AM05 predicts that Hf₉TaNb₂O₃ (space group P-3m1) (remark: doubtful: it includes the strain energy of another functional's geometry) has an energy of mixing from Hf3NbO and Hf3TaO in the Pm-3m structure of -0.245 meV/atom.